Simulation summary

| crystal | space group | theory | remark | mixing energy relative to Rb2SnBr6 and Rb2SnCl6 in the Fm-3m structure [meV per atom] |
|---|---|---|---|---|
| Rb2SnBr4Cl2 | I4/mmm | PW91 | doubtful: it includes the strain energy of another functional's geometry | 3.789 |
| Rb2SnBr2Cl4 | I4/mmm | LDA | doubtful: it includes the strain energy of another functional's geometry | 4.750 |